First-principles data

ωB97M-V//ωB97X-D3(BJ) run on gas-phase ion-pair formation e⁻ + MoOCl(OMe) → MoO(OMe)⁺ + Cl⁻ + e⁻ (remark: not checked against measurements) finished: thermochemical threshold energy at 0 K = 8.37 eV
HSE06 run on monoclinic HfO2 (P21/c), interstitial Zr, in the lowest form on its migration path (remark: a rival form or path lies close; not checked against measurements) finished: relaxation volume (charge +2, Fermi level at the valence band top) = 11.5 Å³, relaxation volume (charge +2, Fermi level at the conduction band bottom) = 11.7 Å³
RPBE//r²SCAN+rVV10 run on Cl-covered Pd(110) at a coverage of 14.0 Cl atoms/nm², starting from the clean surface, reaction HCl(g) → Cl(surface) + 1/2 H2(g), 0.86 nm² slab cell (remark: r2SCAN+rVV10 missed its lab check; a rebuilt layer, which a real surface needn't reach; its electronic state is in doubt; r2SCAN+rVV10's magnetism here may be an artefact) finished: mean reaction energy (from zero up to this coverage) = 0.02 eV
transition-state theory on r²SCAN+rVV10 run on bare TiN(100) slab, reaction Hhfac → hfac* + H* (by O-H scission, with the H going to the surface's N; Hhfac = hexafluoroacetylacetone (enol)), 1.16 nm² supercell, gas pressure 10 Pa (remark: this method missed its lab check on sticking probabilities; the product can fall back, so it assumes a further step that takes 1 s) finished: log10 of the net rate per site in s⁻¹, ignoring competing reactions (150 °C) = -4.8, log10 of the net rate per site in s⁻¹, ignoring competing reactions (250 °C) = -4.0, log10 of the net rate per site in s⁻¹, ignoring competing reactions (350 °C) = -3.5, log10 of the net rate per site in s⁻¹, ignoring competing reactions (450 °C) = -3.2
HSE06 on r²SCAN geometries run on SiO2, recoiling Si atom, α-quartz structure, bonded to 4 O, 180-atom cell at 0 K, kicked along [0.5 0.5 -1 -0.51], 36° from pointing at a bonded neighbour, on a line that passes 0.7 Å from the O atom 3.4 Å ahead, one trajectory after a recoil of 39.1 eV (remark: not checked against measurements) finished: energy stored in the relaxed damage = 8.63 eV
transition-state theory on ωB97M-V//r²SCAN+rVV10 run on amorphous Al2O3 with 7.2 OH per 100 Å² of surface, reaction SiMe2(NMe2)2 → SiMe2(NMe2)* + NMe2* (SiMe2(NMe2)2 = bis(dimethylamino)dimethylsilane), 1.11 nm² supercell, gas pressure 10 Pa (remark: r2SCAN+rVV10 missed its lab check on sticking probabilities; a product has no bond to the surface, and might desorb; one patch of a glass that a learned potential made; other bonds change too; the product can fall back, so it assumes a further step that takes 1 s; the saddle covers only part of the step; the slab has a lower form; with estimated vibrations) finished: log10 of the net rate per site in s⁻¹, ignoring competing reactions (150 °C) = -9.5, log10 of the net rate per site in s⁻¹, ignoring competing reactions (250 °C) = -8.6, log10 of the net rate per site in s⁻¹, ignoring competing reactions (350 °C) = -8.1, log10 of the net rate per site in s⁻¹, ignoring competing reactions (450 °C) = -8.7
HISS + transition-state theory with a kT/h prefactor run on a-ZrO2/a-SiO2 interface with a nearby oxygen vacancy, 1.2 Å into the amorphous ZrO2 from interface 1, total charge 0, reaction: the O vacancy + H2 → 2 H on its cations (remark: one path at one site in one model; the bonds that change differ from those named; the H2 is bound to the site; may include a change elsewhere in the stack; not checked against measurements) finished: log10 of the zero-point-corrected reverse rate per second (at 125 °C) = -9.4, log10 of the zero-point-corrected reverse rate per second (at 400 °C) = -0.1
r²SCAN ΔSCF on r²SCAN+rVV10 geometries run on clean Ir(111), F atom (bonded to Ir of the surface; one of 2 alike) of reacted NF3 (split into FN (on Ir) and 2 × F (on Ir)), θ = 0.98 nm⁻² (remark: its lab check passed, but had no case like this; other products may be lower) finished: core-level F 1s binding energy (from the Fermi level, calibrated to one measured line) = 681.74 eV
LAK on r²SCAN geometries run on am-InGaZnO4, Zn atom (bonded to 4 O; 3.58 Å from the defect) at an O vacancy holding one H (charge -1; as H on metal; the missing O was bonded to 2 Ga and 1 Zn; nearest metals Ga at 1.6 Å, Zn at 1.6 Å, Ga at 1.9 Å, Zn at 3.6 Å and Ga at 3.8 Å) (remark: such values missed their lab check; a learned potential made the glass; metals trap two of the electrons, and in HSE06 such forms are almost never as stable as charge +1; includes a lasting rearrangement of the glass) finished: quadrupole coupling C_Q of ⁶⁷Zn = 27.7 MHz
HISS run on F occupying the oxygen site in amorphous 2:2:1 In-Ga-Zn oxide, in place of an O atom that had three In neighbors at 2.05, 2.13 and 2.16 Å, Fermi level at the bottom of the conduction band, with 1/2 F2 and 1/2 O2 as references (remark: a learned potential made the glass; not checked against measurements; one site in one model) finished: formation energy (charge +1) = -0.56 eV, formation energy (charge -1) = -0.57 eV
RPBE//rev-vdW-DF2 run on the reaction HBr* + O* → OH* + Br* on Mo(111) (remark: not checked against measurements) finished: reaction energy (each species adsorbed separately) = -1.96 eV
r²SCAN run on amorphous InGaZnO_x (In/Ga/Zn molar ratio 2/1/1), In atom (bonded to 5 O; 3.29 Å from the defect) at interstitial H (charge -1; as a hydroxyl; nearest metals In at 2.6 Å, Zn at 2.6 Å, In at 2.6 Å, In at 2.6 Å and Zn at 2.7 Å) (remark: such values missed their lab check, which had only other elements; a learned potential made the glass; it may ionize in a larger cell; metals trap two of the electrons, and in HSE06 such forms are almost never as stable as charge +1; the sign means little, as η is near 1) finished: quadrupole coupling C_Q of ¹¹⁵In = -196 MHz, field-gradient asymmetry η = 0.93
TASK on r²SCAN geometries run on P-4m2 Si3Ge containing P_Ge substitutional defects at 3.8×10²⁰ cm⁻³ (3.12% of all Ge sites), atomically ordered alloy, neutral dopants on a regular lattice, r2SCAN cell of the dopant-free crystal, SOC off (remark: not checked against measurements) finished: dopant scattering potential for electrons (rms matrix element times cell volume, between states 0.57 Å⁻¹ apart and 0.21 eV from the band edge) = 4 eV Å³
CCSD(T)-corrected RPA+rSE//r²SCAN+rVV10 run on AlCl3 on the fully Si–H terminated Si(110) surface, associative (non-dissociative) adsorption at 0.80 nm⁻² (remark: not checked against measurements; counts from the monomer, though the vapour can be largely dimers) finished: adsorption energy (negative if bound) = -0.60 eV
r²SCAN with HSE06 band edges run on ferroelectric LiO3Ta, Mg_i (remark: a lower state may be missing; the guest may have taken a host atom's site; a further charge may be stable) finished: highest stable charge = 2 e
PBEsol run on rock-salt MgO with 4 Be for Mg in 16 formula units, one quasi-random cell, (001) film clamped to the lattice of NbN, space group P1, pseudocubic axes a ≤ b (remark: not checked against measurements; the rock-salt cell is far from its ideal form; includes local shifts around the defects) finished: mean polar displacement of Mg along a = 0.100 Å, mean polar displacement of Mg along b = 0.062 Å, mean polar displacement of Mg along c = 0.009 Å, ionic polarization from formal charges = 26.5 μC/cm²
rev-vdW-DF2//r²SCAN+rVV10 run on AlN(0001), with NH2 on three in four of the top Al atoms and NH3 on the rest, carrying the product of N-H* + Ru(EtCp)2 → N-Ru(EtCp)* + EtCpH, reaction Ru(EtCp)* + H2 → RuH* + EtCpH, in-plane cell area 1.00 nm² (remark: not checked against measurements; a structure isn't fully relaxed; the polar slab has an unscreened field; the precursor's own reaction is doubtful; the reference surface relaxed to a lower form) finished: reaction energy (from the separated reactants to the separated products) = 3.49 eV, desorption energy of the gaseous product = 2.46 eV
r²SCAN run on C_O near the a-SiO2/a-InGaZnO4 interface (model 2), 6.6 Å deep in a-InGaZnO4, measured from interface 1 (remark: one site in one model; one charge is only metastable; includes a wider rearrangement of the stack; an unsure charge correction; the same calculation in HSE06 missed its lab check) finished: transition level above valence band of amorphous InGaZnO4 (+4/+3) = 3.34 eV
transition-state theory on r²SCAN+rVV10 run on O-precovered Ru(0001) (θ = 0.25 ML, hcp hollows, 2×2 structure), tricarbonyl(trimethylenemethane)ruthenium adsorbed, 1.01 nm² supercell, gas pressure 10 Pa (remark: not checked against measurements) finished: log10 of the equilibrium fractional coverage by the intact molecule, ignoring reactions (250 °C) = 0.0
transition-state theory on optB88-vdW//r²SCAN+rVV10 run on amorphous Si3N4 surface with 4.3 NH2 nm⁻² and 4.3 NH nm⁻², reaction [C5H7O2]* + Ru(C6H6)(chd) → [C5H7O2]Ru(C6H6)* + chd (Ru(C6H6)(chd) = (benzene)(1,3-cyclohexadiene)ruthenium) at a full inhibitor layer of acetylacetone (enol) (bound by Hacac + NH2* → C5H7O2* + NH3; 3.4 per nm²), less one molecule per cell,, 1.16 nm² supercell, gas pressure 10 Pa (remark: not checked against measurements; from a constrained structure, not a true saddle; its edge-sharing tetrahedra may be unusually reactive; one patch of a glass that a learned potential made; the slab has a lower form; the true top may be higher; with estimated vibrations) finished: log10 of the net rate per site in s⁻¹, ignoring competing reactions (150 °C) = -20.9, log10 of the net rate per site in s⁻¹, ignoring competing reactions (250 °C) = -17.0, log10 of the net rate per site in s⁻¹, ignoring competing reactions (350 °C) = -14.4
r²SCAN run on c-In2O3, Ga_In, q = 0, In site (6 × O, 2.18 Å) (remark: such values missed their lab check) finished: initial-state O 1s binding-energy shift from the perfect crystal (mean over 5 atoms 2.0 Å from the defect's centre) = -0.05 eV, initial-state O 1s binding-energy shift from the perfect crystal (one atom 2.1 Å from the defect's centre) = -0.05 eV, initial-state O 1s binding-energy shift from the perfect crystal (mean over 5 atoms 4.1 Å from the defect's centre) = 0.05 eV
DD-PBE0 run on V_O+H complex in a-GaZnO with Ga:Zn = 5:1 (remark: a learned potential made the glass; not checked against measurements; leaves out levels buried in the valence band) finished: standard deviation over sites of the filled Kohn-Sham defect level (charge -1) = 0.33 eV
r²SCAN-D4//ωB97X-D3(BJ) run on GaCl2⁺ + NSi2H6 + 2e⁻ channel in electron ionization of gas-phase GaCl2(NSi2H6) (remark: not checked against measurements) finished: thermochemical threshold energy at 0 K = 11.91 eV
r²SCAN run on Al2Cu (I4/mcm, #140) finished: mean Bader charge of Cu = -2.06 e, mean Bader charge of Al = 1.03 e